CsPaOsO6 in Imma
functional: r²SCAN
states at the Fermi level: 0.56 per eV per atom

Tc2Al in #139
functional: r²SCAN
shear modulus: 133 GPa
Young's modulus: 338 GPa
Poisson ratio: 0.27
density: 8.87 g/cm³
hydrostatic bulk modulus: 244 GPa
universal anisotropy index: 0.88
experiment: density 8.895 g/cm³ (X-ray)

NaGdTe2 in R-3m
functional: r2SCAN + spin-orbit coupling
orbital moments (spins along [123], Gd): 0.022 μB
orbital moments (spins along a, Gd): 0.020 μB

BaPd3P in #129
functional: r²SCAN
bulk modulus: 99 GPa

Cs2LiAuCl6 in #139
functional: r2SCAN+rVV10
formation energy: -1.6 eV/atom

PdSn4 in P4/nbm
functional: r²SCAN
unscreened plasma energy of free electrons: 5.43 eV
lowest plasmon: 13.30 eV
plasmonic quality −ε1/ε2 at 633 nm: 0.84
sunlight absorbed by an opaque piece: 25 %
daylight through a 10 nm film: 16 %
width of hyperbolic range: 0.00 eV

Cu3Mo2O10 in #14
functional: r²SCAN
hole mass (at 3° from the normal to the ab plane): 1.3 m_e
hole mass (at 3° from a): 6.2 m_e
hole mass (along b): 9.8 m_e

CaBi2F12 in #2
functional: r2SCAN+rVV10 shifted to the HSE06 gap
refractive index at 589 nm (at 45° from c): 1.57
refractive index at 589 nm (at 40° from b): 1.59
refractive index at 589 nm (at 38° from a): 1.59

PdIrSbO6 in #163
functional: r²SCAN
nearest neighbours (Ir–O): 1.97 Å
nearest neighbours (Sb–O): 2.00 Å
nearest neighbours (Pd–O): 2.19 Å

Co2Ir in #71
functional: r²SCAN
log moment slope with log volume: 0.60
hydrostatic bulk modulus: 225 GPa

Zr6Os7Al16 in Fm-3m
functional: r²SCAN
interband ε2 (0.5 eV): 95
interband ε2 (0.75 eV): 78
interband ε2 (1 eV): 43
interband ε2 (1.25 eV): 28
interband ε2 (1.5 eV): 19
interband ε2 (2 eV): 19

K3Zn2PdF9 in P-3m1
functional: r²SCAN
formation energy: -2.6 eV/atom